{"formula": "Rb2Sn(OH)6", "sg": "R-3", "xc": "r²SCAN+rVV10", "remark": "with a line 85% as strong at 525 cm⁻¹", "frequency of the most intense Raman mode above 50 cm⁻¹ [cm-1]": 3498}